First-principles data

- TaNi5Zn4 (P4/mmm): r²SCAN D(EF) 0.42 per eV per atom
- Ca3Au4In4 (Immm): r²SCAN D(EF) 0.43 per eV per atom
- Zr2Ru3Al (P4/mmm): r²SCAN Zr 4d PDOS at EF (states/eV/Zr atom) 0.21, Ru 4d PDOS at EF (states/eV/Ru atom) 0.24, Al 3p PDOS at EF (states/eV/Al atom) 0.20
- Zr5TiRh6 (C2/m): r²SCAN (remark: metallic, and in good metals electrons carry most of the heat) Pugh ratio (K/G) 2.99, longitudinal sound velocity 5.38 km/s, vt 2.59 km/s, mean sound velocity vm 2.91 km/s, Debye temperature θD 333 K, minimum lattice thermal conductivity κ_min 0.87 W/m·K